| Compound | Symmetry | System | Theory | Remark | Result |
|---|---|---|---|---|---|
| amorphous InGaZnO_x (In/Ga/Zn molar ratio 1/1/2) | - | O atom (neighbours Ga at 1.85 Å (which has 4 O), Zn at 1.92 Å (5 O), In at 2.04 Å (5 O); 3.28 Å from the defect) at an O vacancy (charge 0; the missing O was bonded to 1 In, 1 Ga and 2 Zn; nearest metals Ga at 1.6 Å, In at 1.6 Å, Zn at 2.7 Å, Zn at 2.9 Å and Ga at 3.1 Å) | r2SCAN with half a core hole | such values missed their lab check; a learned potential made the glass | O K-edge XANES onset shift (same atom, with defect minus without) -0.10 eV; O K-edge absorption centroid shift relative to the same atom without the defect 0.40 eV |
| reaction of aqueous HF with SiH(SiH3)2-H (a cluster model of silicon) that breaks the Si-H bond | - | 4 further explicit waters, etchant at 1 mol/L, associative path | PBE0-D3(BJ)/SMD//B3LYP-D4 | this method missed its lab check; no saddle was found, so a constrained structure stands in for it | Gibbs free energy change at 25 °C from the separated reactants to transition state 1 (Si-F bond-forming step) 78.2 kJ mol⁻¹ |
| amorphous Ga-Zn-O with Ga:Zn = 1:2 | - | interstitial H (charge 0; as H on metal; nearest metals Zn at 1.8 Å, Zn at 1.8 Å, Zn at 2.0 Å, Zn at 2.6 Å and Ga at 2.8 Å) | HSE | not checked against measurements; a learned potential made the glass; the structure isn't a minimum in HSE06 | energy relative to the average of the two neighboring charge states, positive if this configuration is never stable, with only the hydride counted at -1 2.23 eV |
| polar orthorhombic (Pca21) HfO2 with Ti on 12.5% of the cation sites | - | (001) film at -2% biaxial strain, one quasi-random Hf28Ti4O64 cell, uniform polarization reversal with oxygen crossing the cation planes, through Pbcm | r2SCAN+rVV10 | this method missed its lab check; real films switch at far lower fields | forward intrinsic coercive field (maximum-slope estimate from the switching path) 15.5 MV/cm; ideal coercive field from the steepest point of the switching energy profile, backward 15.1 MV/cm |
| amorphous InGaZnO_x (In/Ga/Zn molar ratio 1/3/6) | - | O atom (bonded to 1 Ga and 3 Zn; 3.21 Å from the defect) at an O vacancy (charge 0; the missing O was bonded to 1 Ga and 3 Zn; nearest metals Ga at 1.6 Å, Zn at 1.6 Å, Zn at 2.1 Å, Zn at 2.4 Å and Ga at 3.4 Å) | LAK on r2SCAN geometries | such values missed their lab check; a learned potential made the glass | ¹⁷O quadrupole coupling constant (C_Q) 2.56 MHz |
| HfO2 | Pca21 | Ta on Hf's site next to interstitial H, charge -3, spin 1/2, about C1 symmetry, nucleus: Hf with 8 O at 2.03 to 2.61 Å, 3.65 Å from the atom with the most spin | HSE | hardly checked against measurements for such a metal; the electron may be partly the host's own; the isotropic part lacks core polarization | ¹⁷⁷Hf isotropic hyperfine parameter a_iso 17.9 MHz; ¹⁷⁷Hf dipolar HFC A_dip (A∥ = A_iso + 2A_dip) 0.46 MHz |
| W-doped rutile GeO2 (P42/mnm) with 2.08% of the Ge sites substituted (7.5×10²⁰ cm⁻³) | - | periodic array of neutral dopants, at the undoped r2SCAN lattice, site symmetry mmm | r²SCAN | not checked against measurements; another form is close in energy, and other methods may prefer it | mean linear strain ε_lin if the fixed-cell constraint were released 0.200 %; relative change in lattice parameter c on relaxing the cell 0.313 %; lattice strain perpendicular to the c axis upon cell relaxation 0.143 %; relative change in lattice parameter per unit dopant concentration 2.67 Å³; calculated strain-only band gap change ΔEg on doping -0.091 eV |
| amorphous Si44O66 (SiOₓ, x = 1.5) | - | reaction Si-Si + HCl → Si-Cl + H-Si of one molecule with one Si-Si bond, at one 2.38 Å bond picked for a low transition state, with the attacked Si bonded to 3 O and 1 Si, and the leaving Si to 2 O and 2 Si at angles of 108°, 108° and 115° to the bond, with the molecule beside it, before it reacts | r2SCAN+rVV10 | the glass is a bond-switching model | d(Si_attacked–Si_leaving) 2.38 Å; Si–Cl_mol distance at the attacked Si 4.09 Å; distance between the attacking molecule's chlorine and the transferring hydrogen 1.29 Å; interatomic distance between the departing Si and the migrating H 2.78 Å |